RPBE predicts that Cu in an interstitial site at the (10-11) twin boundary of WC-structured TaN (1 solute atom per 0.90 nm²) (remark: not checked against measurements) has a minimum segregation energy over all sites, referenced to an interstitial site in bulk TaN (negative = attractive) of -2.75 eV.
r2SCAN-D4/SMD//B3LYP-D4 predicts that the breaking of the In-N bond in a cluster model of InN, In(OH)2(H2O)-NHIn(OH)2(H2O), on reaction with HF2⁻ in the aqueous phase (3 additional explicit water molecules, 1 M etchant, pathway in which the metal first binds the incoming group) (remark: this method missed its lab check; the change with temperature is unreliable; the metal has fewer neighbors than in many solids, so may react far more easily than its film; the metal may hold too few waters; ωB97M-V's barriers on metals are below measured ones; forms with a further bridge, which can be much lower, were left out) has a log10(k_Eyring/s⁻¹) per bond at 80 °C with 1 mol/L etchant of 4.5.
r2SCAN+rVV10 gives (001)-oriented polar orthorhombic Hf0.5Zr0.5O2 (space group Pca2_1) between short-circuited nitrogen-terminated TiN(111) electrodes (NaCl-type TiN strained onto a cation-ordered film of 10 cation planes, sharp-interface monodomain model, polarization relative to the cubic CaF₂-type structure) (remark: not checked against measurements) a mean bulk cation–anion polar displacement along the out-of-plane direction of 0.29 Å.
ωB97X-D3(BJ) predicts that gaseous MgCp(OSiMe3)⁻ (doublet, anion of: (cyclopentadienyl)(trimethylsiloxo)magnesium) has a charge on the Mg atom from Hirshfeld population analysis (HPA) of 0.16 e, a Cp ligand charge (Hirshfeld) of -0.55 e, a Hirshfeld charge on the trimethylsiloxo ligand of -0.61 e, a Hirshfeld spin population on the Mg atom of 0.77, a Hirshfeld spin population of the cyclopentadienyl (Cp) group of 0.16 and a Hirshfeld spin population on the trimethylsiloxo ligand of 0.07.
RPBE on rescaled r2SCAN geometries gives interstitial carbon (C_i) diffusion in cubic elemental silver (space group Fm-3m, No. 225) (remark: the same calculation in r2SCAN missed its lab check on diffusivities) a migration energy for three-dimensional diffusion excluding zero-point energy of 0.82 eV and an energy barrier to diffusion in 3D with zero-point vibrational energy from r2SCAN of 0.80 eV.
DFT-r2SCAN gives the nickel–vacancy pair moving on the beryllium sublattice in wurtzite beryllia (path: the lowest for long-range travel within one plane, charge -2) (remark: a rival form or path lies close; not checked against measurements) a migration volume (positive if pressure raises the barrier) of 1.5 Å3.
optB88-vdW//rev-vdW-DF2 gives NH2(ads) on CO-precovered Ir(111) with a CO areal density of 7.8 × 10^14 cm⁻² (1.03 nm² of surface per periodic cell) (remark: the same calculation in rev-vdW-DF2 missed its lab check on clean surfaces; the layer rearranges into a higher form than its reference, and a lower one may exist) a formation energy relative to NH3(g) and H2(g) of -0.13 eV and a change in adsorbate binding energy from the clean surface (positive = weakened, negative = strengthened) of 0.34 eV.
PBEsol on HSE06 geometries predicts that a beryllium–vacancy defect pair (Be_Ga–V_As) in cubic gallium(III) arsenide (charge -1, spin 1/2, about Cs symmetry, nucleus: As with 4 Ga at 2.45 to 2.49 Å, 2.49 Å from the atom with the most spin) (remark: this charge is never the stable one; the isotropic part lacks core polarization; in a test radical the isotropic part was over 25% off the all-electron value) has a Fermi contact hyperfine constant of ⁷⁵As of 118 MHz and a ⁷⁵As anisotropic hyperfine constant b (A∥ = a + 2b) of 14.3 MHz.
DFT-r2SCAN predicts that aluminum at the zirconium position in HZO (space group Pc, No. 7) (net magnetization 1 μB (q = 0), 0 μB (q = -1)) (remark: the same atoms are lower as another defect; from an extrapolated curve; such values missed their lab check) has an E_rel (q = 0, from the q = -1 geometry) of 0.98 eV and a S (q = 0, from the q = -1 geometry) of 28.
DFT-HSE06 gives Al on Si's site next to B on C's site in 4H-SiC (space group P63mc) (4H polytype, charge +1, spin 1/2, on the hexagonal site of Si and the quasi-cubic site of C, about Cs symmetry, nucleus: Si with 4 C at 1.88 to 1.89 Å, 4.74 Å from the atom with the most spin, mean of 2 alike) (remark: this charge is never the stable one; probably depends on the cell's size; rough, as it's sensitive to the k-mesh; the isotropic part lacks core polarization) a ²⁹Si HFC A_xx (principal value of smallest magnitude) of 7.57 MHz, a ²⁹Si principal hyperfine coupling constant (intermediate in magnitude) of 13.9 MHz and a ²⁹Si principal hyperfine coupling constant of largest magnitude of 14.2 MHz.
r2SCAN with HSE06 band edges predicts that tungsten at an interstitial site in cubic scandia (space group Ia-3, No. 206) (remark: a lower state may be missing; a further charge may be stable) has a highest stable defect charge state of 6 e and a minimum stable charge state of 0.00 e.
DFT-HSE06 predicts that Au on Si's site next to interstitial Cr in diamond cubic Si (space group Fd-3m) (charge +1, spin 1, about C3v symmetry, nucleus: Au with 4 Si at 2.36 to 2.49 Å and 1 Cr at 2.59 Å, part of the defect, 2.59 Å from the atom with the most spin) (remark: transition-metal guests' couplings missed their lab check; may be spin-contaminated; rough, as it's sensitive to the k-mesh; the orbital term is left out, and may be large) has an A_iso(¹⁹⁷Au) of -9.76 MHz and a ¹⁹⁷Au anisotropic hyperfine coupling b (A_∥ = a + 2b) of 0.06 MHz.
HSE06 ΔSCF on r2SCAN geometries predicts that an In atom (with a share of the trapped electrons; neighbours O at 2.05, 2.13, 2.14 and 2.35 Å; nearest metal Ga at 3.27 Å; 1.92 Å from the defect) at an O vacancy (charge 0; the missing O was bonded to 2 In and 1 Ga; nearest metals In at 1.9 Å, In at 2.1 Å, Ga at 2.2 Å, In at 3.6 Å and In at 3.6 Å) in a-InGaO (In:Ga = 2:1) (remark: not checked against measurements; a learned potential made the glass; it may ionize in a larger cell) has an In 3d chemical shift in binding energy, referenced to the average of all In sites in the defect-free film of -0.94 eV.
ωB97X-D3(BJ) predicts that gaseous SbCl2(OiPr)⁺ (doublet, cation of: dichloro(isopropoxo)antimony) (remark: the ion is at best metastable) has an E_ZPE of 2.688 eV.
RPBE gives interfacial Mg at coincident Ru(0001)/TaN(0001) (WC type, N-terminated) (area per solute 1.01 nm², supercell with 16:13 surface cells, rotation angle 13.9°, in-plane strains in TaN of 2.2% and 2.2%) (remark: the same calculation in r2SCAN missed its lab check; an idealized interface, with no sites tried inside the TaN; the fracture surfaces are metastable) a Rice-Wang change in work of separation per solute atom, solute on the TaN fracture surface (negative if embrittling) of -0.39 eV.
DFT-r2SCAN gives an O atom (bonded to 4 In; to 3 In without the defect; 3.23 Å from the defect) at an O vacancy holding one H (charge +1; as H on metal; the missing O was bonded to 4 In; nearest metals In at 2.2 Å, In at 2.3 Å, In at 2.3 Å, In at 2.4 Å and In at 3.6 Å) in amorphous In-Ga oxide (In:Ga = 3:1) (remark: such values missed their lab check; a learned potential made the glass) a ¹⁷O quadrupole coupling constant (C_Q) of 1.08 MHz and an EFG tensor asymmetry of 0.66.
harmonic transition-state theory on RPBE//rev-vdW-DF2 gives the conversion of adsorbed CHCHCHC and adsorbed oxygen into adsorbed CCHCHC and adsorbed OH on Pt(111) a log10(k_f/s⁻¹) at 200 °C, per site at unit coverages of -2.3, a log10(k_f/s⁻¹) at 300 °C, per site at unit coverages of 0.3, a log10(k_f/s⁻¹) at 400 °C, per site at unit coverages of 2.2 and a log10 of the site-normalized backward rate constant in s⁻¹ at unit coverages, 300 °C of 0.3.
r2SCAN+rVV10 gives cleavage on the (001) plane of P (space group Cmce) (black-phosphorus-type structure, axes a < c < b, cut between atomic planes 0.76 Å apart) a cleavage stress σ at an opening of 1.05 Å (unrelaxed) of 10.9 GPa, a cleavage stress σ at an opening of 1.4 Å (unrelaxed) of 8.57 GPa, a cleavage stress σ at an opening of 1.9 Å (unrelaxed) of 4.57 GPa, a cleavage stress σ at an opening of 2.6 Å (unrelaxed) of 1.44 GPa and a cleavage stress σ at an opening of 3.6 Å (unrelaxed) of 0.56 GPa.
PBEsol on rescaled r2SCAN geometries predicts that P at a vacancy trap on the C sublattice of cubic titanium monocarbide (space group Fm-3m, No. 225) (P neighboring 6 Ti, incl. C vacancy formation, μ_P from PH3 with H2 as product, μ_C from pure C) (remark: not checked against measurements) has a dissolution energy neglecting zero-point vibrations of 0.86 eV and a solution energy including r2SCAN zero-point energy of 0.71 eV.
PBEsol on HSE06 geometries predicts that a calcium–indium defect pair (Ca_Ga–In_Ga) in β-gallium(III) oxide (charge 0, spin 1/2, on the Ga site with 6 O at a mean 2.00 Å and the Ga site with 6 O at a mean 2.00 Å, about C1 symmetry, nucleus: O with 2 Ga at 1.90 to 2.06 Å and 1 Ca at 2.32 Å, with the most spin) has an isotropic ¹⁷O hyperfine constant A_iso of -24.4 MHz, an axial component of the ¹⁷O hyperfine tensor, (A∥ − A_iso)/2 of -75.7 MHz, a ¹⁷O nuclear quadrupole coupling e²Qq/h of -6.91 MHz and a spin density integrated over the atom's Voronoi cell of 0.518 electrons.
DFT-r2SCAN gives a Ga atom (bonded to 4 O; to 5 O without the defect; 2.26 Å from the defect) at an O vacancy (charge +2; the missing O was bonded to 3 Ga; nearest metals Ga at 2.3 Å, Ga at 2.3 Å, Ga at 2.9 Å, Zn at 3.0 Å and Ga at 3.0 Å) in a-InGaZnO (In:Ga:Zn = 1:4:1) (remark: such values missed their lab check; a learned potential made the glass; includes a lasting rearrangement of the glass; the sign means little, as η is near 1) a gallium-71 quadrupolar coupling C_Q of -14.1 MHz and an EFG tensor asymmetry of 0.97.
PBEsol on HSE06 geometries predicts that an O vacancy (charge 0; 0.9 Å into the amorphous SiO2 from the interface; nearest its centre are Si at 1.4 Å, Si at 1.4 Å and O at 2.4 Å) in a stack of SiO2 on Si(110) (remark: atoms' shifts narrowly missed their lab check; one small model of the interface) has an initial-state Si 2p binding energy shift due to the defect, for a single atom 4.0 Å from the defect centre of 0.05 eV and a defect-induced ΔE_B(Si 2p) (initial state, averaged over 2 atoms 4.1 Å from the defect center) of 0.07 eV.
DFT-r2SCAN predicts that a Ga atom (bonded to 4 O at 1.79 to 1.90 Å) in a-InGaZnO (In:Ga:Zn = 1:3:2) (quenched, defect-free, sample ID 8) (remark: such values missed their lab check; a learned potential made the glass) has a gallium-71 quadrupolar coupling C_Q of -21.5 MHz and an EFG tensor asymmetry of 0.84.
DFT-r2SCAN predicts that Cr on Nb's site in Nb (space group Im-3m) has a QTAIM atomic charge q(Cr) of -0.20 e, a Cr magnetic moment of 2.78 μB, a relaxation volume of -3.6 Å3 and a shortest Cr-Nb interatomic distance of 2.84 Å.